Simulation summary

With r²SCAN, we obtain for K2SeI4 in I4/mmm, no. 139 (+2.25% shear deformation between [001] and [110]) a strain energy per atom of 0.251 meV/atom and a stress in shear of 0.082 GPa.
Calculations on Cd5SSeTe3 in R3m, no. 160 (uniaxial strain ∥ [0001]: +1.6%) with optB88-vdW yield a strain energy per atom of 1.155 meV/atom and a stress along the uniaxial loading direction (positive for tension) of 0.797 GPa.
With EDIP (force field), we obtain for 4H-SiC in P63mc (+3% biaxial strain in the (10-10) plane, other dimensions held) a strain energy per atom of 31.96 meV/atom and an average in-plane normal stress (+ tensile, − compressive) of 15.86 GPa.
Calculations on CdZn3Se2Te2 in Pm, no. 6 (biaxial ε_∥ = -2.4%, (010) plane) with r²SCAN yield a strain energy per atom of 9.674 meV/atom and an average in-plane normal stress (+ tensile, − compressive) of -2.398 GPa.
Calculations on W3Si4 in I4/mmm, no. 139 (+2.25% shear deformation between [110] and [001]) with PET-OMat-S (machine-learned potential) yield a strain energy per atom of 4.118 meV/atom and a stress in shear of 4.229 GPa.
With SevenNet-0 (machine-learned potential), we obtain for MgY3C in Pm-3m, no. 221 (uniaxial strain ∥ [110]: +2%) a strain energy per atom of 2.111 meV/atom and a stress along the uniaxial loading direction (positive for tension) of 1.378 GPa.
Calculations on ScInAl2N4 in R3m (+1.5% biaxial strain in the (0001) plane) with GAM yield a strain energy per atom of 6.057 meV/atom and an average in-plane normal stress (+ tensile, − compressive) of 6.572 GPa.
With PET-MAD-S 1.6+D3(BJ) (machine-learned potential), we obtain for SbNbO4 in Cmc21 (-1.6% biaxial strain in the (001) plane) a strain energy per atom of 5.085 meV/atom and an average in-plane normal stress (+ tensile, − compressive) of -3.753 GPa.
Calculations on Mg3V2O8 in Cmce, no. 64 (biaxial ε_∥ = +1%, (001) plane) with r²SCAN yield a strain energy per atom of 1.529 meV/atom and an average in-plane normal stress (+ tensile, − compressive) of 2.193 GPa.
Calculations on 3R-WS2 in R3m, no. 160 (+4.5% equibiaxial strain in (0001), other strain components zero) with LDA yield a strain energy per atom of 63.08 meV/atom and an average in-plane normal stress (+ tensile, − compressive) of 12.22 GPa.
With AM05, we obtain for cubic CsK2Sb (biaxial ε_∥ = -2%, (001) plane) a strain energy per atom of 2.252 meV/atom and an average in-plane normal stress (+ tensile, − compressive) of -0.440 GPa.
With rigid-ion Morse (force field), we obtain for ZrGeO4 in Cmmm, no. 65 (biaxial ε_∥ = -1.5%, (001) plane) a strain energy per atom of 8.250 meV/atom and an average in-plane normal stress (+ tensile, − compressive) of -8.115 GPa.
With r²SCAN, we obtain for In3GaP2Sb2 in C2 (+3% biaxial strain in the (100) plane, other dimensions held) a strain energy per atom of 19.17 meV/atom and an average in-plane normal stress (+ tensile, − compressive) of 3.357 GPa.
With PET-OMAD-S (machine-learned potential), we obtain for In2Ga3As2Sb3 in R3m (-1% biaxial strain in the (10-10) plane) a strain energy per atom of 1.726 meV/atom and an average in-plane normal stress (+ tensile, − compressive) of -0.963 GPa.
Calculations on InNbO4 in Pnc2 (+2.4% biaxial strain in the (001) plane) with PET-OMat-S (machine-learned potential) yield a strain energy per atom of 11.39 meV/atom and an average in-plane normal stress (+ tensile, − compressive) of 5.907 GPa.
With PBEsol+D3, we obtain for CaMgSe2 in P4/mmm, no. 123 (biaxial ε_∥ = -0.5%, (100) plane) a strain energy per atom of 0.451 meV/atom and an average in-plane normal stress (+ tensile, − compressive) of -0.632 GPa.
With GGA-PBEsol, we obtain for bct Si in I4/mmm (+1.5% uniaxial strain along [001]) a strain energy per atom of 2.394 meV/atom and a stress along the uniaxial loading direction (positive for tension) of 2.392 GPa.
Calculations on SrLaPSe in R3m (+1.6% biaxial strain in the (0001) plane, other dimensions held) with MS2 yield a strain energy per atom of 6.051 meV/atom and an average in-plane normal stress (+ tensile, − compressive) of 2.066 GPa.
With r²SCAN+rVV10, we obtain for coloradoite (HgTe) (uniaxial strain ∥ [111]: +2%, transverse dimensions constant) a strain energy per atom of 2.950 meV/atom and a stress along the uniaxial loading direction (positive for tension) of 1.355 GPa.
Calculations on CdSnSb2 in I-42d, no. 122 (biaxial ε_∥ = +1.2%, (100) plane) with r²SCAN yield a strain energy per atom of 1.693 meV/atom and an average in-plane normal stress (+ tensile, − compressive) of 0.633 GPa.
With r²SCAN+D3(BJ)-ATM, we obtain for Cs2RbTlCl4 in I4/mmm, no. 139 (uniaxial strain ∥ [001]: +1%) a strain energy per atom of 0.459 meV/atom and a stress along the uniaxial loading direction (positive for tension) of 0.373 GPa.
With LDA, we obtain for Ga3AlAsSb3 in Pmm2, no. 25 (biaxial ε_∥ = +2.4%, (100) plane) a strain energy per atom of 10.19 meV/atom and an average in-plane normal stress (+ tensile, − compressive) of 2.525 GPa.
Calculations on CoNi2 in I4/mmm, no. 139 (biaxial ε_∥ = +0.5%, (001) plane) with EAM (force field) yield a strain energy per atom of 0.380 meV/atom and an average in-plane normal stress (+ tensile, − compressive) of 1.047 GPa.
Calculations on SnSiO4 in Cmmm, no. 65 (biaxial ε_∥ = +3%, (010) plane) with WC yield a strain energy per atom of 36.65 meV/atom and an average in-plane normal stress (+ tensile, − compressive) of 17.93 GPa.
With r²SCAN+rVV10, we obtain for NaAl2S3I in Cm, no. 8 (biaxial ε_∥ = -2.25%, (001) plane) a strain energy per atom of 6.179 meV/atom and an average in-plane normal stress (+ tensile, − compressive) of -1.753 GPa.
With r²SCAN, we obtain for SrCaZnAs2 in Cmc2_1, no. 36 (biaxial ε_∥ = -0.8%, (100) plane) a strain energy per atom of 0.919 meV/atom and an average in-plane normal stress (+ tensile, − compressive) of -0.740 GPa.
Calculations on BSi2As in I-42d, no. 122 (biaxial ε_∥ = +0.5%, (100) plane) with Hartree-Fock yield a strain energy per atom of 0.703 meV/atom and an average in-plane normal stress (+ tensile, − compressive) of 1.333 GPa.
With GGA-PBEsol, we obtain for anatase (TiO2) (uniaxial strain ∥ [001]: +0.8%) a strain energy per atom of 0.237 meV/atom and a stress along the uniaxial loading direction (positive for tension) of 0.839 GPa.
Calculations on SrGeF6 in Fm-3m, no. 225 (+2.4% equibiaxial strain in (111), other strain components zero) with rev-vdW-DF2 yield a strain energy per atom of 5.868 meV/atom and an average in-plane normal stress (+ tensile, − compressive) of 2.345 GPa.
With LDA, we obtain for Mg2ZnCdSe4 in Cm, no. 8 (biaxial ε_∥ = +1%, (010) plane) a strain energy per atom of 1.488 meV/atom and an average in-plane normal stress (+ tensile, − compressive) of 0.907 GPa.
With LDA, we obtain for Sr2SiF8 in C2/m, no. 12 (uniaxial strain ∥ [001]: +1%) a strain energy per atom of 0.526 meV/atom and a stress along the uniaxial loading direction (positive for tension) of 1.239 GPa.
Calculations on 3R β-CuCNS in R3m (+2% uniaxial strain along [11-20]) with r²SCAN yield a strain energy per atom of 0.781 meV/atom and a stress along the uniaxial loading direction (positive for tension) of 0.736 GPa.